First-principles data

compound; symmetry; system; method; remark; result
SbAsO4; #11; holes in the valence band; HSE06 with spin–orbit coupling; -; "Seebeck coefficient at 300 K (doping 1e+18 per cm³) 630 μV/K; Seebeck coefficient at 300 K (doping 1e+19 per cm³) 432 μV/K; Seebeck coefficient at 300 K (doping 1e+20 per cm³) 244 μV/K; Seebeck coefficient at 300 K (doping 1e+21 per cm³) 92 μV/K"
Sr3MoO6; C2/m; holes; r²SCAN with spin–orbit coupling; -; "Seebeck coefficient at 300 K (doping 1e+18 per cm³) 643 μV/K; Seebeck coefficient at 300 K (doping 1e+19 per cm³) 446 μV/K; Seebeck coefficient at 300 K (doping 1e+20 per cm³) 257 μV/K; Seebeck coefficient at 300 K (doping 1e+21 per cm³) 130 μV/K"
Ba2InO3Cl; #129; conduction electrons; r²SCAN with spin–orbit coupling; -; "Seebeck coefficient at 300 K (doping 1e+18 per cm³) -378 μV/K; Seebeck coefficient at 300 K (doping 1e+19 per cm³) -190 μV/K; Seebeck coefficient at 300 K (doping 1e+20 per cm³) -61 μV/K"
Ba3AlSb3; Cmce; holes; r²SCAN with spin–orbit coupling; The undoped crystal's own electrons and holes change the coefficient by 10 μV/K or more up to 10¹⁸ per cm³ at 600 K and up to 10¹⁹ at 900 K, and the second set's often at heavier doping and lower temperature too. Those values hang on the gap, and on giving electrons and holes the same relaxation time. r2SCAN usually makes a gap too narrow. HSE06 gives these bands a gap of 0.80 eV; "Seebeck coefficient at 300 K (doping 1e+18 per cm³) 492 μV/K; Seebeck coefficient at 300 K (doping 1e+19 per cm³) 303 μV/K; Seebeck coefficient at 300 K (doping 1e+20 per cm³) 156 μV/K; Seebeck coefficient at 300 K (doping 1e+21 per cm³) 40 μV/K"
SrCa(O2)2; #12; conduction electrons; HSE06 with spin–orbit coupling; -; "Seebeck coefficient at 300 K (doping 1e+18 per cm³) -607 μV/K; Seebeck coefficient at 300 K (doping 1e+19 per cm³) -409 μV/K; Seebeck coefficient at 300 K (doping 1e+20 per cm³) -220 μV/K; Seebeck coefficient at 300 K (doping 1e+21 per cm³) -66 μV/K"
IrAsSe; #29; conduction electrons; HSE06 with spin–orbit coupling; -; "Seebeck coefficient at 300 K (doping 1e+18 per cm³) -444 μV/K; Seebeck coefficient at 300 K (doping 1e+19 per cm³) -250 μV/K; Seebeck coefficient at 300 K (doping 1e+20 per cm³) -90 μV/K; Seebeck coefficient at 300 K (doping 1e+21 per cm³) -48 μV/K"
Cu2O; Imma; holes; HSE06 with spin–orbit coupling; -; "Seebeck coefficient at 300 K (doping 1e+18 per cm³) 633 μV/K; Seebeck coefficient at 300 K (doping 1e+19 per cm³) 435 μV/K; Seebeck coefficient at 300 K (doping 1e+20 per cm³) 244 μV/K; Seebeck coefficient at 300 K (doping 1e+21 per cm³) 95 μV/K"
niobium oxide (NbO2); #14; holes in the valence band; r²SCAN with spin–orbit coupling; The undoped crystal's own electrons and holes change the coefficient by 10 μV/K or more up to 10¹⁹ per cm³ at 600 K and up to 10²⁰ at 900 K, and the second set's often at heavier doping and lower temperature too. Those values, of which some even have their sign reversed, hang on the gap, and on giving electrons and holes the same relaxation time. r2SCAN usually makes a gap too narrow. HSE06 gives these bands a gap of 1.16 eV; "Seebeck coefficient at 300 K (doping 1e+18 per cm³) 622 μV/K; Seebeck coefficient at 300 K (doping 1e+19 per cm³) 429 μV/K; Seebeck coefficient at 300 K (doping 1e+20 per cm³) 238 μV/K; Seebeck coefficient at 300 K (doping 1e+21 per cm³) 93 μV/K"
Sn3GeTe4; #160; conduction electrons; r²SCAN with spin–orbit coupling; The undoped crystal's own electrons and holes change the coefficient by 10 μV/K or more up to 10¹⁸ per cm³ at 300 K, up to 10¹⁹ at 600 K and up to 10²⁰ at 900 K, and the second set's often at heavier doping and lower temperature too. Those values, of which some even have their sign reversed, hang on the gap, and on giving electrons and holes the same relaxation time. r2SCAN usually makes a gap too narrow. HSE06 gives these bands a gap of 0.17 eV; "Seebeck coefficient at 300 K (doping 1e+18 per cm³) -210 μV/K; Seebeck coefficient at 300 K (doping 1e+19 per cm³) -154 μV/K; Seebeck coefficient at 300 K (doping 1e+20 per cm³) -93 μV/K; Seebeck coefficient at 300 K (doping 1e+21 per cm³) -50 μV/K"
barium lanthanum oxide (Ba3La4O9); #146; holes in the valence band; HSE06 with spin–orbit coupling; -; "Seebeck coefficient at 300 K (doping 1e+18 per cm³) 678 μV/K; Seebeck coefficient at 300 K (doping 1e+19 per cm³) 481 μV/K; Seebeck coefficient at 300 K (doping 1e+20 per cm³) 290 μV/K; Seebeck coefficient at 300 K (doping 1e+21 per cm³) 123 μV/K"
bismuth scandium selenide (BiScSe3); #160; conduction electrons; r²SCAN with spin–orbit coupling; The undoped crystal's own electrons and holes change the coefficient by 10 μV/K or more up to 10¹⁸ per cm³ at 600 K and up to 10¹⁹ at 900 K, and the second set's often at heavier doping and lower temperature too. Those values hang on the gap, and on giving electrons and holes the same relaxation time. r2SCAN usually makes a gap too narrow. HSE06 gives these bands a gap of 0.65 eV; "Seebeck coefficient at 300 K (doping 1e+18 per cm³) -396 μV/K; Seebeck coefficient at 300 K (doping 1e+19 per cm³) -204 μV/K; Seebeck coefficient at 300 K (doping 1e+20 per cm³) -78 μV/K; Seebeck coefficient at 300 K (doping 1e+21 per cm³) -10 μV/K"
InGa2N3; Cmc21; holes; r²SCAN with spin–orbit coupling; -; "Seebeck coefficient at 300 K (doping 1e+18 per cm³) 615 μV/K; Seebeck coefficient at 300 K (doping 1e+19 per cm³) 418 μV/K; Seebeck coefficient at 300 K (doping 1e+20 per cm³) 229 μV/K; Seebeck coefficient at 300 K (doping 1e+21 per cm³) 80 μV/K"
Sr6YAl(BO3)6; R-3; electrons; HSE06 with spin–orbit coupling; -; "Seebeck coefficient at 300 K (doping 1e+18 per cm³) -404 μV/K; Seebeck coefficient at 300 K (doping 1e+19 per cm³) -214 μV/K; Seebeck coefficient at 300 K (doping 1e+20 per cm³) -68 μV/K"
Zn2TeSe; R3m; holes; HSE06 with spin–orbit coupling; -; "Seebeck coefficient at 300 K (doping 1e+18 per cm³) 374 μV/K; Seebeck coefficient at 300 K (doping 1e+19 per cm³) 189 μV/K; Seebeck coefficient at 300 K (doping 1e+20 per cm³) 69 μV/K; Seebeck coefficient at 300 K (doping 1e+21 per cm³) 24 μV/K"
orthorhombic SiS2; Ibam; holes; HSE06 with spin–orbit coupling; -; "Seebeck coefficient at 300 K (doping 1e+18 per cm³) 636 μV/K; Seebeck coefficient at 300 K (doping 1e+19 per cm³) 438 μV/K; Seebeck coefficient at 300 K (doping 1e+20 per cm³) 245 μV/K; Seebeck coefficient at 300 K (doping 1e+21 per cm³) 76 μV/K"
strontium scandium aluminum selenide (Sr2ScAlSe5); #36; conduction electrons; HSE06 with spin–orbit coupling; -; "Seebeck coefficient at 300 K (doping 1e+18 per cm³) -440 μV/K; Seebeck coefficient at 300 K (doping 1e+19 per cm³) -248 μV/K; Seebeck coefficient at 300 K (doping 1e+20 per cm³) -96 μV/K; Seebeck coefficient at 300 K (doping 1e+21 per cm³) -17 μV/K"
aluminum oxide (Al2O3); #60; conduction electrons; r²SCAN with spin–orbit coupling; -; "Seebeck coefficient at 300 K (doping 1e+18 per cm³) -370 μV/K; Seebeck coefficient at 300 K (doping 1e+19 per cm³) -182 μV/K; Seebeck coefficient at 300 K (doping 1e+20 per cm³) -53 μV/K"
magnesium hafnium nitride (MgHfN2); #166; conduction electrons; HSE06 with spin–orbit coupling; -; "Seebeck coefficient at 300 K (doping 1e+18 per cm³) -484 μV/K; Seebeck coefficient at 300 K (doping 1e+19 per cm³) -289 μV/K; Seebeck coefficient at 300 K (doping 1e+20 per cm³) -118 μV/K; Seebeck coefficient at 300 K (doping 1e+21 per cm³) -30 μV/K"
Zr2NiRuBi2 intermetallic; #122; conduction electrons; r²SCAN with spin–orbit coupling; The undoped crystal's own electrons and holes change the coefficient by 10 μV/K or more up to 10¹⁸ per cm³ at 600 K and up to 10¹⁹ at 900 K, and the second set's often at heavier doping and lower temperature too. Those values hang on the gap, and on giving electrons and holes the same relaxation time. HSE06 gives these bands a gap of 0.67 eV; "Seebeck coefficient at 300 K (doping 1e+18 per cm³) -512 μV/K; Seebeck coefficient at 300 K (doping 1e+19 per cm³) -316 μV/K; Seebeck coefficient at 300 K (doping 1e+20 per cm³) -140 μV/K; Seebeck coefficient at 300 K (doping 1e+21 per cm³) -39 μV/K"
CuTaF6; R-3; electrons; r²SCAN with spin–orbit coupling; "The undoped crystal's own electrons and holes change the coefficient by 10 μV/K or more up to 10¹⁹ per cm³ at 900 K, and the second set's often at heavier doping and lower temperature too. Those values, of which some even have their sign reversed, hang on the gap, and on giving electrons and holes the same relaxation time. r2SCAN usually makes a gap too narrow. HSE06 gives these bands a gap of 2.69 eV; The electrons are so heavy that they may hop rather than move in bands, which the calculation assumes"; "Seebeck coefficient at 300 K (doping 1e+18 per cm³) -838 μV/K; Seebeck coefficient at 300 K (doping 1e+19 per cm³) -639 μV/K; Seebeck coefficient at 300 K (doping 1e+20 per cm³) -441 μV/K; Seebeck coefficient at 300 K (doping 1e+21 per cm³) -244 μV/K"
barium lutetium oxide (Ba3Lu4O9); #155; conduction electrons; r²SCAN with spin–orbit coupling; -; "Seebeck coefficient at 300 K (doping 1e+18 per cm³) -606 μV/K; Seebeck coefficient at 300 K (doping 1e+19 per cm³) -413 μV/K; Seebeck coefficient at 300 K (doping 1e+20 per cm³) -251 μV/K; Seebeck coefficient at 300 K (doping 1e+21 per cm³) -116 μV/K"
magnesium zinc tungsten nitride (Mg2ZnWN4); #121; holes in the valence band; r²SCAN with spin–orbit coupling; -; "Seebeck coefficient at 300 K (doping 1e+18 per cm³) 666 μV/K; Seebeck coefficient at 300 K (doping 1e+19 per cm³) 469 μV/K; Seebeck coefficient at 300 K (doping 1e+20 per cm³) 282 μV/K; Seebeck coefficient at 300 K (doping 1e+21 per cm³) 124 μV/K"
Ba3Al2P4; Pnma; electrons; HSE06 with spin–orbit coupling; -; "Seebeck coefficient at 300 K (doping 1e+18 per cm³) -535 μV/K; Seebeck coefficient at 300 K (doping 1e+19 per cm³) -342 μV/K; Seebeck coefficient at 300 K (doping 1e+20 per cm³) -186 μV/K; Seebeck coefficient at 300 K (doping 1e+21 per cm³) -69 μV/K"
In4As3P; #25; holes in the valence band; r²SCAN with spin–orbit coupling; The undoped crystal's own electrons and holes change the coefficient by 10 μV/K or more up to 10¹⁸ per cm³ at 600 K and up to 10¹⁹ at 900 K, and the second set's often at heavier doping and lower temperature too. Those values, of which some even have their sign reversed, hang on the gap, and on giving electrons and holes the same relaxation time. r2SCAN usually makes a gap too narrow. HSE06 gives these bands a gap of 0.59 eV; "Seebeck coefficient at 300 K (doping 1e+18 per cm³) 447 μV/K; Seebeck coefficient at 300 K (doping 1e+19 per cm³) 259 μV/K; Seebeck coefficient at 300 K (doping 1e+20 per cm³) 110 μV/K; Seebeck coefficient at 300 K (doping 1e+21 per cm³) 40 μV/K"